Computed values

PdPt2SbTe (P21/m), on the lattice of PdPt2AsTe by hybrid DFT (HSE06) -> computed band gap 0.0 eV
Nb3PtO8 (Cm) by DFT-PBEsol -> formation energy -2.1 eV per atom